Computed values

With r2SCAN, we obtain for CoCu7 (010) [P2_1/m, monoclinic] (film thickness 5.0 Å) (remark: doubtful: the cell isn't fully relaxed) a magnetic moment per atom of 0.2 μ_B/atom.
With r²SCAN+SOC, we obtain for a bismuth-for-tellurium substitution in Cu3VSe2Te2 [Cmm2, orthorhombic] (substituted fraction x = 1/8) a calculated width of the largest electronic gap close to EF of 0.426 eV and a calculated occupied-unoccupied gap of 0.000 eV.
With rev-vdW-DF2, we obtain for AlSe [Cm, monoclinic] a bulk modulus B0 of 30 GPa.
Calculations on TiNbMo2 (110) [Fm-3m, cubic] (film thickness 6.7 Å) with r2SCAN yield an average nearest-neighbor distance of 2.729 Å, a film thickness measured between the outermost atomic centers of 4.479 Å and a min. internuclear distance of 2.699 Å.